First-principles data

According to rev-vdW-DF2, Br loss from adsorbed MoO2(NH)Br2 to give MoO2(NH)Br* and Br* on β-Mo2N(001) with Mo/N termination has a Mo-Br distance in the transition state (breaking bond) of 3.24 Å, a magnitude of the transition state's imaginary frequency (rigid slab) of 38 cm-1, a net Bader charge on the adsorbate in the transition state of -1.84 e and a zero-point correction to the forward barrier of -0.01 eV.